First-principles data

| Formula | Method | E_a from the adsorbed reactant [eV] |
|---|---|---|
| the reaction AlH* → Al* + H* on Al/Ru-terminated RuAl(110) | RPBE//rev-vdW-DF2 | 0.02 |